Calculated properties

orthorhombic BaPdHfSe3 in Cmcm was studied in r²SCAN, where its valence-band separation Ev1 − Ev2 equals 0.26 eV.
rhombohedral silver vanadium trioxide in R-3 was studied in r²SCAN, where its valence-band separation Ev1 − Ev2 equals 0.00 eV.
monoclinic Y2SnF8 in C2/m was studied in r²SCAN, where its valence-band separation Ev1 − Ev2 equals 2.56 eV.
Within r²SCAN+rVV10, monoclinic ordered Y2Te0.5Se2.5 in C2/m is found to have a valence-band separation Ev1 − Ev2 of 0.13 eV.
C8H6Br2HgN4 in P21/c was studied in r²SCAN+rVV10, where its valence-band separation Ev1 − Ev2 equals 0.02 eV.
Within r²SCAN, hexagonal NaBaPtH3 in P6_3/mmc is found to have a valence-band separation Ev1 − Ev2 of 0.55 eV.
tetragonal Zn2GeTe4 in I-42m was studied in r²SCAN+rVV10, where its valence-band separation Ev1 − Ev2 equals 0.00 eV.
Within r²SCAN, orthorhombic aluminum(III) oxide in Cmc2_1 is found to have a valence-band separation Ev1 − Ev2 of 0.00 eV.
Within r²SCAN, HoVO4 in I41/a is found to have a valence-band separation Ev1 − Ev2 of 0.00 eV.
Within r²SCAN+rVV10, monoclinic Sr2GeSe3 in C2/c is found to have a valence-band separation Ev1 − Ev2 of 0.00 eV.
Within r²SCAN+rVV10, triclinic C12H34Cl2N2O2 in P-1 is found to have a valence-band separation Ev1 − Ev2 of 0.00 eV.
monoclinic CsTlHgS2 in P2/c was studied in r²SCAN+rVV10, where its valence-band separation Ev1 − Ev2 equals 0.27 eV.
tetragonal CsLu(BH4)4 in I4_1/a was studied in r²SCAN, where its valence-band separation Ev1 − Ev2 equals 0.00 eV.
tetragonal ordered Rb0.5K0.5LiSe in P4mm was studied in r²SCAN+rVV10, where its valence-band separation Ev1 − Ev2 equals 0.00 eV.
Within r²SCAN+rVV10, triclinic KIBr6 in P1 is found to have a valence-band separation Ev1 − Ev2 of 0.20 eV.
monoclinic potassium hydrogen phosphoramidate in P2_1/c was studied in r²SCAN, where its valence-band separation Ev1 − Ev2 equals 0.00 eV.
Ba6SeS5 in C2/m was studied in r²SCAN+rVV10, where its valence-band separation Ev1 − Ev2 equals 0.00 eV.
Within r²SCAN+rVV10, tetragonal CH14CoN11O7 in I4_1md is found to have a valence-band separation Ev1 − Ev2 of 0.00 eV.
orthorhombic Cs2RbF3 in Immm was studied in r²SCAN, where its valence-band separation Ev1 − Ev2 equals 0.00 eV.
γ-sodium hexafluorozirconate(IV) was studied in r²SCAN, where its valence-band separation Ev1 − Ev2 equals 0.00 eV.
triclinic C16H20O in P-1 was studied in r²SCAN+rVV10, where its valence-band separation Ev1 − Ev2 equals 0.00 eV.
monoclinic (VO)2(SeO3)3 in P2_1/c was studied in r²SCAN, where its valence-band separation Ev1 − Ev2 equals 0.00 eV.
Within r²SCAN+rVV10, orthorhombic ordered MgTe0.75S0.25 in Pmm2 is found to have a valence-band separation Ev1 − Ev2 of 0.24 eV.
Within r²SCAN, monoclinic CdInF5 in C2/c is found to have a valence-band separation Ev1 − Ev2 of 0.19 eV.
orthorhombic KMoO2F3 in Imma was studied in r²SCAN, where its valence-band separation Ev1 − Ev2 equals 0.15 eV.
Sb2TeS2 in R3m was studied in r²SCAN+rVV10, where its valence-band separation Ev1 − Ev2 equals 0.64 eV.
Within r²SCAN, orthorhombic NdV2O6(IO3) in Pbcm is found to have a valence-band separation Ev1 − Ev2 of 0.00 eV.
Within r²SCAN, monoclinic Bi3AlMo2O12 in C2/c is found to have a valence-band separation Ev1 − Ev2 of 0.00 eV.
Ba2OsN4 in P21/m was studied in r²SCAN, where its valence-band separation Ev1 − Ev2 equals 0.00 eV.
cubic Rb4SrU3O12 in Im-3m was studied in r²SCAN, where its valence-band separation Ev1 − Ev2 equals 0.00 eV.
Na3PSe3S in R3c was studied in r²SCAN, where its valence-band separation Ev1 − Ev2 equals 0.12 eV.
C32H28N2S4 in P-1 was studied in r²SCAN+rVV10, where its valence-band separation Ev1 − Ev2 equals 0.01 eV.